DFT results

When the gas-phase dissociation InMe2(OAc)⁺ → InMe(OAc)⁺ + CH3 is calculated with ωB97M-V//ωB97X-D3(BJ) (remark: not checked against measurements), the energy change on dissociation at 0 K is 0.63 eV.
We ran ωB97M-V//ωB97X-D3(BJ) on As(SH)<sub>3</sub>⁻(g) → As(SH)<sub>2</sub>(g) + SH⁻(g) (remark: not checked against measurements) and found that its energy change on dissociation at 0 K is 1.07 eV.
When the gas-phase dissociation TiCpH3⁻ → TiH3⁻ + Cp is calculated with ωB97M-V//ωB97X-D3(BJ) (remark: not checked against measurements; unsure, as CCSD(T) disagrees), the energy change on dissociation at 0 K is 3.85 eV.
When cleavage of free Rh(NH<sub>2</sub>)<sub>2</sub>⁺ into Rh(NH<sub>2</sub>) and NH<sub>2</sub> with the charge remaining on Rh(NH<sub>2</sub>) is calculated with ωB97M-V//ωB97X-D3(BJ) (remark: not checked against measurements; a ground state's spin is unsure; spin-contaminated), the energy change on dissociation at 0 K is 2.50 eV.
When the gas-phase dissociation n-C3F7I⁻ → n-C3F7⁻ + I (parent molecule: heptafluoro-1-iodopropane) is calculated with ωB97M-V//ωB97X-D3(BJ) (remark: not checked against measurements), the energy change on dissociation at 0 K is 1.56 eV.
We ran ωB97M-V//ωB97X-D3(BJ) on the gas-phase dissociation SiMe2(NEtMe)⁻ → SiMe(NEtMe) + CH3⁻ (remark: not checked against measurements) and found that its energy change on dissociation at 0 K is 2.82 eV.
We ran ωB97M-V//ωB97X-D3(BJ) on the gas-phase dissociation Rh(NMe2)3⁺ → Rh(NMe2)2 + NMe2⁺ (remark: not checked against measurements; a structure keeps a stray imaginary mode; a ground state's spin is unsure; the ion is taken intact, though it has a lower isomer) and found that its energy change on dissociation at 0 K is 4.25 eV.
We ran ωB97M-V//ωB97X-D3(BJ) on the gas-phase dissociation ZrF(NMe2)⁻ → ZrF⁻ + NMe2 (remark: not checked against measurements) and found that its energy change on dissociation at 0 K is 3.66 eV.
We ran ωB97M-V//ωB97X-D3(BJ) on the gas-phase dissociation Si(vinyl)F2⁺ → Si(vinyl)F + F⁺ (remark: not checked against measurements) and found that its energy change on dissociation at 0 K is 14.98 eV.
We ran ωB97M-V//ωB97X-D3(BJ) on the gas-phase dissociation InMe2(AsH3)⁻ → InMe(AsH3)⁻ + CH3 (remark: not checked against measurements) and found that its energy change on dissociation at 0 K is 2.30 eV.
We ran ωB97M-V//ωB97X-D3(BJ) on the gas-phase dissociation WOCl4(NHMe2)⁻ → WCl4(NHMe2) + O⁻ (remark: not checked against measurements) and found that its energy change on dissociation at 0 K is 7.53 eV.
When the gas-phase dissociation GeCl2(NMe3)⁺ → GeCl2⁺ + NMe3 is calculated with ωB97M-V//ωB97X-D3(BJ) (remark: not checked against measurements), the energy change on dissociation at 0 K is 3.05 eV.
We ran ωB97M-V//ωB97X-D3(BJ) on Zr(NH<sub>2</sub>)<sub>3</sub>⁺ → NH<sub>2</sub>⁺ + Zr(NH<sub>2</sub>)<sub>2</sub> (gas phase) (remark: not checked against measurements; a ground state's spin is unsure; spin-contaminated) and found that its energy change on dissociation at 0 K is 9.87 eV.
When the gas-phase dissociation PPhCl2⁻ → PPhCl⁻ + Cl is calculated with ωB97M-V//ωB97X-D3(BJ) (remark: not checked against measurements), the energy change on dissociation at 0 K is 2.74 eV.
We ran ωB97M-V//ωB97X-D3(BJ) on the gas-phase dissociation Me2SO2⁻ (in loosely held pieces) → CH3SO2 + CH3⁻ (parent molecule: dimethyl sulfone) (remark: not checked against measurements; the ion is at best metastable; a dipole-bound anion wouldn't show in this basis) and found that its energy change on dissociation at 0 K is 2.54 eV.
We ran ωB97M-V//ωB97X-D3(BJ) on the unimolecular decomposition of the free HfCl(OH)<sub>3</sub> cation to Cl + Hf(OH)<sub>3</sub>⁺ (remark: not checked against measurements) and found that its energy change on dissociation at 0 K is 1.17 eV.
When gas-phase fragmentation of the SOF<sub>4</sub>⁻ anion to SOF<sub>3</sub>⁻ and atomic fluorine is calculated with ωB97M-V//ωB97X-D3(BJ) (remark: not checked against measurements), the energy change on dissociation at 0 K is 1.75 eV.
We ran ωB97M-V//ωB97X-D3(BJ) on the gas-phase dissociation SiEtF2⁻ → SiEtF⁻ + F (remark: not checked against measurements) and found that its energy change on dissociation at 0 K is 6.43 eV.
When the gas-phase dissociation NbF2Cl⁺ → NbF2 + Cl⁺ is calculated with ωB97M-V//ωB97X-D3(BJ) (remark: not checked against measurements), the energy change on dissociation at 0 K is 9.03 eV.
When the gas-phase release of a singly charged hydrogen cation from MoHCl<sub>3</sub>⁺ to form MoCl<sub>3</sub> is calculated with ωB97M-V//ωB97X-D3(BJ) (remark: not checked against measurements), the energy change on dissociation at 0 K is 6.78 eV.
We ran ωB97M-V//ωB97X-D3(BJ) on the gas-phase dissociation MgCl(NEt2)⁻ → Mg(NEt2)⁻ + Cl (remark: not checked against measurements) and found that its energy change on dissociation at 0 K is 4.34 eV.
We ran ωB97M-V//ωB97X-D3(BJ) on the gas-phase dissociation CH2FCF2⁻ (in loosely held pieces) → C2HF3⁻ + H (parent molecule: 1,1,2-trifluoroethyl radical) (remark: not checked against measurements) and found that its energy change on dissociation at 0 K is 4.60 eV.
We ran ωB97M-V//ωB97X-D3(BJ) on the gas-phase dissociation P(NMe2)3⁺ → P(NMe2)2 + NMe2⁺ (remark: not checked against measurements; a ground state's spin is unsure; the ion is taken intact, though it has a lower isomer) and found that its energy change on dissociation at 0 K is 5.00 eV.
When the gas-phase dissociation BEtCl2⁺ → BCl2 + C2H5⁺ is calculated with ωB97M-V//ωB97X-D3(BJ) (remark: not checked against measurements), the energy change on dissociation at 0 K is 2.14 eV.
We ran ωB97M-V//ωB97X-D3(BJ) on cleavage of free Ta(OH)<sub>3</sub>⁺ into Ta(OH)<sub>2</sub> and OH with the charge remaining on Ta(OH)<sub>2</sub> (remark: not checked against measurements; a ground state's spin is unsure) and found that its energy change on dissociation at 0 K is 5.97 eV.
We ran ωB97M-V//ωB97X-D3(BJ) on the gas-phase dissociation CoCp2⁻ → CoCp⁻ + Cp (remark: not checked against measurements; a structure keeps a stray imaginary mode) and found that its energy change on dissociation at 0 K is 3.70 eV.
We ran ωB97M-V//ωB97X-D3(BJ) on the gas-phase release of a singly charged iodine cation from GeCl<sub>2</sub>I⁺ to form GeCl<sub>2</sub> (remark: not checked against measurements) and found that its energy change on dissociation at 0 K is 2.82 eV.
We ran ωB97M-V//ωB97X-D3(BJ) on cleavage of free CH<sub>2</sub>FCN⁺ into CH<sub>2</sub>F and CN with the charge remaining on CH<sub>2</sub>F (parent molecule: fluoroacetonitrile) (remark: not checked against measurements) and found that its energy change on dissociation at 0 K is 1.84 eV.
We ran ωB97M-V//ωB97X-D3(BJ) on the gas-phase dissociation CoO(OH)2⁺ (rearranged) → CoO(OH) + OH⁺ (remark: not checked against measurements; the double hybrid and the other functionals disagree; unsure, as CCSD(T) disagrees; spin-contaminated) and found that its energy change on dissociation at 0 K is 5.62 eV.
We ran ωB97M-V//ωB97X-D3(BJ) on the gas-phase dissociation ZnH(NMe2)⁺ → Zn(NMe2)⁺ + H (remark: not checked against measurements) and found that its energy change on dissociation at 0 K is 3.25 eV.
When Ti⁺ formation from Ti(OH)⁺ via OH loss in the gas phase is calculated with ωB97M-V//ωB97X-D3(BJ) (remark: not checked against measurements; unsure, as CCSD(T) disagrees), the energy change on dissociation at 0 K is 4.62 eV.
When the gas-phase dissociation Ni(C2H4)(CO)2⁻ → Ni(CO)2⁻ + C2H4 is calculated with ωB97M-V//ωB97X-D3(BJ) (remark: not checked against measurements; the double hybrid and the other functionals disagree), the energy change on dissociation at 0 K is 1.06 eV.